Calculated properties

alpha-alumina in R-3c, V(O)-Si(Al) complex, charge +1, atom: Al with 5 O at 1.85 to 1.96 Å, 1.9 Å from the defect; PBEsol ΔSCF on r2SCAN geometries (remark: such values missed their lab check, which had only other elements); Al 2p core-level shift (CLS) referenced to the ideal bulk crystal 0.22 eV